Crystal & Symmetry & observed & Method & Formation energy [eV/atom] \\
\hline
In$_3$Na & Pnma, No. 62 & - & r2SCAN meta-GGA & -0.20 \\
Au$_3$SbSe$_4$ & Pm-3m, No. 221 & - & r2SCAN+rVV10 & 0.12 \\
La$_2$SiN$_2$S$_2$ & P-1, No. 2 & - & r2SCAN+rVV10 & -1.89 \\
Zn$_3$Hf & P6$_3$/mmc, No. 194 & - & r2SCAN meta-GGA & -0.23 \\
GaFe$_3$O$_6$ & Pna2$_1$, No. 33 & - & HSE06 hybrid DFT & -1.78 \\
W$_2$O$_5$ & C2/c, No. 15 & W2O5 (phase not stated): formation enthalpy = -337.9 kcal/mol (298 K) & r2SCAN+U & -2.07 \\
Sc2ZrO5 & C2/c & - & r2SCAN meta-GGA & -3.76 \\
Al$_5$LiS$_8$ & F-43m, No. 216 & - & r2SCAN meta-GGA & -1.30 \\
Zn$_5$La$_4$P & Immm, No. 71 & - & r2SCAN meta-GGA & -0.57 \\
Y2PtSe5 & P21/m & - & r2SCAN+rVV10 & -1.43 \\
IrRuO$_5$ & C222$_1$, No. 20 & - & r2SCAN+U+rVV10 & -0.81 \\
Cs$_8$CrO$_5$N$_9$F & C2, No. 5 & - & r2SCAN meta-GGA & -1.10 \\